LaNiGe (P-6m2), element: Ni by r²SCAN, with a core hole -> mean Ni 2p3/2 core-level binding energy from core-hole calculations 852.07 eV, range of Ni 2p3/2 core-level binding energies across sites 0.00 eV
VCrB4 (R3m) by r²SCAN -> magnetization M 0.00 μB/atom
Nb3Ru5B2 (P4/mbm) by r²SCAN -> TDDFT reflectance at 58.4 nm 31.1 %, TDDFT reflectance at 30.4 nm 3.71 %, attenuation length at a wavelength of 58.4 nm from time-dependent DFT 5.3 nm, attenuation length at a wavelength of 30.4 nm from time-dependent DFT 8.3 nm
SbPO4 (P21/m) by r²SCAN+rVV10 -> dn_avg/dP 19.56 10⁻³ per GPa, maximum M_2 (longitudinal acoustic mode) 32.8 10⁻¹⁵ s³/kg, Brillouin figure (n⁷p²/ρv)_max 497.2 10⁻⁹ m² s/kg
cesium silver bismuth chloride double perovskite by a calculation of effective masses (r²SCAN on HSE06+D3's structure, without spin-orbit coupling) -> averaged hole mass from the r2SCAN meta-GGA 0.46 m0, electron density-of-states effective mass 0.97 m0, lightest principal electron mass 0.38 m0, effective electron mass m_n* in the direction of largest mass 0.38 m0, energy separation to the next conduction band at the CBM 2.04 eV, hole density-of-states effective mass 1.19 m0
KMg4BiAs2 (P4/mmm) by r²SCAN -> optical dielectric constant 7.38, min. optical phonon freq. 21 cm-1, highest Γ-point phonon frequency including LO–TO splitting 301 cm-1, K vibrational wavenumber (in phase with its own images) 59 cm-1
Li2MgTl (F-43m) by r²SCAN -> magnetization M 0.00 μB/atom
NaSbF6 (sodium hexafluoroantimonate(V)) (R-3) by r²SCAN -> optical dielectric constant 1.86, frequency of the lowest Γ-point optical mode 80 cm-1, highest Γ-point phonon frequency including LO–TO splitting 694 cm-1
HfSnO3 (R3m) by HSE06 -> calculated energy gap 3.74 eV
Cs3H(SH)2 (P4/mmm) by r²SCAN+rVV10 -> mean atomic volume 26.4 Å³ per atom
Cs2TeS2 (Cmc2_1), start: r²SCAN by G0W0@r²SCAN -> minimum over k of E_c(k) − E_v(k) in r2SCAN-based G0W0 2.76 eV, direct QP gap minus fundamental QP gap (G_0W_0 from r2SCAN) 0.00 eV
YNi3B2 (P6/mmm), no spin by r²SCAN -> mean atomic volume 11.0 Å³ per atom
La3Co (Immm) by r²SCAN+rVV10 -> density ρ 6.26 g/cm^3, energy relative to competing phases 86 meV per atom, E_coh 4.37 eV/atom, density of states at the Fermi energy 1.19 per eV per atom
Ca2RhH6 (I4/mmm) by r²SCAN -> magnetization M 0.00 μB/atom
NaAlI4 (sodium tetraiodoaluminate) (I-4) by HSE06 -> calculated minimum vertical gap between the valence and conduction bands 4.80 eV
SnTe (tin(II) telluride) (P6_3/mmc) by r²SCAN+rVV10 -> ΔH_f -0.16 eV/atom [observed: SnTe (NaCl structure (B1), Fm-3m): formation enthalpy -61.2 kJ/mol (298 K)]
B2 thallium(I) bromide, carriers: electrons by full matrix elements in PBEsol, on HSE06's bands -> mobility of electrons from a full-matrix-element calculation 51 cm²/(V s)
Na4WO5 (P-1) by r²SCAN+U -> mean atomic volume 11.9 Å³ per atom
Li7BiO6 (R3) by r²SCAN -> electronic part of the relative permittivity at the r²SCAN level 3.36
CaZn2AsP (Pnma) by r²SCAN -> mean atomic volume 19.8 Å³ per atom
ScIn4P5S20 (C2), no spin by r²SCAN+rVV10 -> ΔH_f -0.58 eV/atom
FrHBr2 (C2/m) by r²SCAN -> dn_avg/dP 77.41 10⁻³ per GPa, maximum stress-optic coefficient 46.18 per TPa, maximum M_2 (longitudinal acoustic mode) 154.6 10⁻¹⁵ s³/kg
Cd3PCl3 (P-3m1) by r²SCAN+rVV10 (remark: or more) -> maximum eigenvalue of the hole effective-mass tensor 50 m0
Ba3PbS4 (Pm-3m) by r²SCAN -> electronic part of the relative permittivity at the r²SCAN level 6.36